Simulation summary

PdBi2 [I4/mmm] (compare: structure) was studied in LDA against the same structure, where its ΔE (LDA) relative to the lower-lying structure reported for this attempt equals 52 meV atom⁻¹.